Calculated properties

According to r2SCAN meta-GGA, a normal Si-Si bond close to the Si(001)/SiO2 interface in model 2 (1.9 Å into the Si from interface 1, at a site bonded to 2 O + 2 Si, Fermi level at the VBM of Si) (remark: one site in one model; not checked against measurements) has a ΔEf for charge +2 relative to the neutral site as built of 1.81 eV, a ΔEf for charge +1 relative to the neutral site as built of 1.56 eV and a ΔEf for charge 0 relative to the neutral site as built of 0.00 eV. According to r2SCAN meta-GGA, a regular As-As bond near the interface of Al2O3 on As-terminated In0.5Ga0.5As(001) (1.2 Å into the In0.5Ga0.5As from interface 1, the upper As-terminated (001) face of In0.5Ga0.5As against Al2O3, at a site bonded to 1 As + 1 Ga + 1 In, Fermi level at the VBM of In0.5Ga0.5As) (remark: one site in one model; not checked against measurements) has a ΔEf for charge +1 relative to the neutral site as built of 0.34 eV and a ΔEf for charge 0 relative to the neutral site as built of 0.00 eV.